Simulation summary

reaction MoCp2Cl2* + Al(CH3)3* → MoCp2Cl* + Al(CH3)3Cl* on Mo(110) by harmonic transition-state theory on optB88-vdW//rev-vdW-DF2 (remark: the same calculation in rev-vdW-DF2 missed its lab check on barriers; a pose with a barely broken bond is lower; the barrier may be far too high, as the path may not begin at the reactant's lowest pose; DFT didn't follow the whole path) → log10 of the reverse rate constant in s⁻¹ at 300 °C, per site at unit coverages -15.6